r²SCAN+rVV10 gives K4PdSe4 in Ama2 a ρ of 3.16 g/cc and an E_coh of 3.08 eV/atom.
r2SCAN gives Sr2TiO4 in #11 a ρ of 4.11 g/cc and an E_coh of 6.08 eV/atom. In experiments on Sr2TiO4 (I4/mmm), the density is 4.7 g/cm³.
r²SCAN+U gives Mn9O8Cl2 in #166 a ρ of 4.82 g/cc and an energy above the convex hull of competing phases of 51 meV per atom.
r2SCAN gives ScW3OsB5 in #63 (NSP calculation) a ρ of 13.31 g/cc, an E_coh of 7.16 eV/atom and a N(EF) of 0.41 per eV per atom.
r²SCAN+rVV10 predicts that WSI in F-43m has a ρ of 8.19 g/cc, an energy above the convex hull of competing phases of 53 meV per atom and an E_coh of 4.82 eV/atom.
r2SCAN predicts that Ba2SiSe4 in P21/m has a ρ of 4.76 g/cc and an E_coh of 4.40 eV/atom. Experiment gives it a density of 4.9 g/cm³ (monoclinic, calculated from X-ray cell).
rev-vdW-DF2 gives Na2ZrS3 in #12 a ρ of 3.08 g/cc.
PBE predicts that SrNpO4 in #166 has a ρ of 7.77 g/cc, an energy above the convex hull of competing phases of 11 meV per atom, an E_coh of 6.11 eV/atom and a N(EF) of 0.88 per eV per atom.